Task: estimate the HSE06 hybrid DFT result for tetragonal PdRhSrP2(100) (No. 119) (4.1 Å slab).
Answer: work function 3.44 eV

Task: estimate the r2SCAN meta-GGA result for hexagonal Mg2Ba(10-10) (No. 194) (5.7 Å slab).
Answer: work function 2.37 eV

Task: estimate the r2SCAN meta-GGA result for the (110) surface of WRh3Al2 (P4/mmm) (12.1 Å film).
Answer: work function 4.72 eV

Q: What does DFT-LDA give for tetragonal Ni2SrSb2(100) (No. 129) (8.9 Å slab)?
A: The work function is 3.78 eV.